DFT results

Calculations on tetrakis(dimethylamido)hafnium adsorbed on a full inhibitor layer of ethanol (bound by EtOH + OH* → C2H5O* + H2O; 3.4 per nm²) on OH-terminated a-MoO3 (4.1 OH/nm²) as a model for molybdenum native oxide (at a gas pressure of 10 Pa, in a 1.46 nm² simulation cell) with transition-state theory on optB88-vdW//r2SCAN+rVV10 (remark: not checked against measurements; its electronic state is in doubt; one patch of a glass that a learned potential made; with estimated vibrations) yield a log10 θeq of the intact molecule at 250 °C, neglecting reactions of -0.1.
Calculations on Bi on a lattice site (Bi_Ge) in α-germanium (q = +1, without phonon-carrier scattering) with r2SCAN + T-matrix and Boltzmann transport (remark: this method missed its lab check on dopants that give free carriers) yield a phononic thermal conductivity at 300 K with 1 × 10¹⁷ defects per cubic centimeter of 60.3 W/m·K, a lattice thermal conductivity at 300 K for a defect concentration of 1 × 10¹⁸ cm⁻³ of 59.3 W/m·K, a kL (300 K, defect conc. 1e19 cm⁻³) of 53.4 W/m·K, a phonon thermal conductivity at 300 K and a defect density of 1 × 10²⁰ cm⁻³ of 36.3 W/m·K and a lattice thermal conductivity at 300 K for a defect concentration of 1 × 10²¹ cm⁻³ of 15.0 W/m·K.
With r2SCAN-D4//ωB97X-D3(BJ), we obtain for the gas-phase dissociation RuI2(CO)3 → RuI2(CO)2 + CO (remark: not checked against measurements) a bond dissociation energy (BDE) at 0 K of 1.26 eV.
With r2SCAN, we obtain for an O atom (bonded to 3 In and 1 Ga; 3.94 Å from the defect) at an O vacancy (charge +2; the missing O was bonded to 3 In and 1 Zn; nearest metals Zn at 1.9 Å, In at 1.9 Å, In at 2.6 Å, In at 2.9 Å and In at 3.0 Å) in a-In–Ga–Zn–O with cation ratio In:Ga:Zn = 3:1:2 (remark: not checked against measurements; a learned potential made the glass; without the cell's charged background, about 0.2 eV higher per unit of positive charge; with the core hole its sign may differ) an O 1s BE shift (initial state only) vs. mean O BE of the defect-free film of 0.55 eV and a defect-induced initial-state shift in the O 1s binding energy of the same atom of 0.04 eV.
With ωB97X-D3(BJ), we obtain for gaseous As(SiH3)⁻ (doublet, anion of: (silyl)arsenic) a R_As–Si of 2.280 angstrom.
Calculations on the shifted antiphase boundary on (110) in BeSe [F-43m] (after sliding sideways from the ideal structure) with LDA on r2SCAN geometries (remark: not checked against measurements) yield a fault energy per unit area of 705 mJ/m².
With RPBE on rescaled r2SCAN geometries, we obtain for O trapped at a vacancy of Ti in Ti2AlC [P63/mmc] (O next to 3 Ti, one Al atom moved from its own site to a site of Ti, including the vacancy's formation, O taken from O2 gas, removed Ti referred to the pure element) (remark: not checked against measurements) a heat of solution without zero-point correction of 0.22 eV and an E_sol incl. r2SCAN ZPE of 0.25 eV.
Calculations on the reaction N-H* + Hf(OtBu)4 → N-Hf(OtBu)3* + tBuOH (Hf(OtBu)4 = tetrakis(tert-butoxo)hafnium) at a full inhibitor layer of acetic acid (bound by AcOH + NH2* → C2H3O2* + NH3; 4.3 per nm²) on amorphous Si3N4 with 4.3 NH2 and 4.3 NH per nm² (1.16 nm² cell, gas at 10 Pa) with transition-state theory on rev-vdW-DF2//r2SCAN+rVV10 (remark: not checked against measurements; from a constrained structure, not a true saddle; its edge-sharing tetrahedra may be unusually reactive; one patch of a glass that a learned potential made; the slab has a lower form; with estimated vibrations) yield a log10 of the reactive uptake coefficient at 250 °C of -30.0.
Calculations on one Li atom on free-standing monolayer h-BN with a 21.8° tilt boundary of pentagons and heptagons, with B-B bonds (where it lands from below) with r2SCAN+rVV10 (remark: this method missed its lab check) yield a Δz from the sheet mid-plane (positive upward) of -1.44 angstrom.
Calculations on an ordered monolayer of the amine C12H27N (R-NH2 → RNH2*, R = dodecyl) on clean anatase TiO2(101) surface (3.45 molecules per square nanometre, with 2 in the computational cell) with rev-vdW-DF2 (remark: not checked against measurements) yield an average reaction energy per adsorbate (uncoated surface and gas as reference, negative = favourable) of -2.09 eV and a reaction energy per unit area relative to the uncoated surface and gas-phase molecules (negative = favorable) of -7.2 eV/nm².
Calculations on an O atom (bonded to 2 In and 1 Ga; 3.16 Å from the defect) at an O vacancy (charge 0; the missing O was bonded to 4 In; nearest metals In at 1.8 Å, In at 2.2 Å, In at 2.3 Å, In at 2.4 Å and Ga at 3.6 Å) in indium gallium oxide (amorphous, 3 In per 1 Ga) with r2SCAN (remark: not checked against measurements; a learned potential made the glass; with the core hole its sign may differ) yield an O 1s BE shift (initial state only) vs. mean O BE of the defect-free film of 0.07 eV and a defect-induced initial-state shift in the O 1s binding energy of the same atom of -0.14 eV.
With r2SCAN-D4//ωB97X-D3(BJ), we obtain for the gas-phase dissociative ionization e⁻ + nPrCHO → CH3CH2CHCHO⁺ (rearranged) + H + 2 e⁻ (parent molecule: butanal) a thermodynamic threshold (T = 0 K) of 10.44 eV.